Computed values

Calculations on Rh2Pt7 (space group P-31m, #162) with HSE06 yield a volume of 14.8 Å³ per atom.
Calculations on CdHg4Se3STe (space group C222_1, #20) (-1% biaxial strain in the (010) plane) with Stillinger-Weber (force field) yield a total energy per atom referenced to zero strain of 1.103 meV atom⁻¹ and an average in-plane stress (σxx + σyy)/2 (tensile > 0) of -0.627 GPa.